Calculated properties

According to HSE06 ΔSCF on r²SCAN+rVV10 geometries, a surface Hf atom (bonded to 3 O and 4 F, and to O of the adsorbate; 2.1 Å below the adsorbate-free surface's top heavy atom) beside intact adsorbed HCOOH on fluorinated monoclinic HfO2(-111) surface (18.3 F/nm²) (adsorbate coverage of 0.76 per nm²) (remark: its lab check passed, but had no case like this; the surface is metastable, as it has a lower form; a bond of the surface opens; less sure for a transition metal in a compound) has a hafnium 4f7/2 core-electron binding energy shift (ΔCEBE) from the same level in the substrate of 1.11 eV.